First-principles data

Crystal & Case & Theory & Remark & Binding energy E_b of the aluminum 2p3/2 level with respect to the vacuum level of the surface without adsorbates (calibrated to one measured line) [eV] \\
\hline
clean α-Al₂O₃(0001) surface & surface Al atom (bonded to 3 O, and to C of the adsorbate; 0.6 Å above the adsorbate-free surface's top heavy atom; one of 2 alike) beside reacted AlMe3 (split into CH3Al (on O) and 2 × CH3 (on Al)), surface coverage 0.73 nm⁻² & r²SCAN ΔSCF on r²SCAN+rVV10 geometries & its lab check passed, but had no case like this; its calibration, in a metal, may not carry over; other products may be lower & 77.57 \\